Simulation summary

Crystal  System  Theory  Remark  Result
amorphous mixed oxide of indium, gallium and zinc in the atomic proportions 1:3:6  Zn atom (with a share of the trapped electrons; neighbours O at 1.97, 2.06 and 2.17 Å; nearest metal Zn at 2.51 Å; 3.75 Å from the defect) at interstitial H (charge -1; as a hydroxyl; nearest metals Zn at 2.3 Å, Zn at 2.3 Å, Zn at 2.6 Å, Zn at 2.7 Å and In at 2.8 Å)  LAK on r²SCAN geometries  such values missed their lab check; a learned potential made the glass; metals trap two of the electrons, and in HSE06 such forms are almost never as stable as charge +1; the sign means little, as η is near 1  ⁶⁷Zn NQCC (C_Q) 27.2 MHz; ηQ 0.93
amorphous ternary oxide containing indium and zinc in a mole ratio of 1 to 5  Zn atom (bonded to 4 O; to 5 O without the defect; 2.42 Å from the defect) at interstitial H (charge -1; as a hydroxyl; nearest metals Zn at 2.4 Å, Zn at 2.5 Å, Zn at 2.7 Å, Zn at 2.8 Å and In at 2.8 Å)  HSE06 on r²SCAN geometries  such values missed their lab check; a learned potential made the glass; it may ionize in a larger cell; metals trap two of the electrons, and in HSE06 such forms are almost never as stable as charge +1; includes a lasting rearrangement of the glass  ⁶⁷Zn NQCC (C_Q) 20.0 MHz